DFT results

Ti4Mn6AlGe in I4mm | r2SCAN | shear modulus 57 GPa | Young's modulus 138 GPa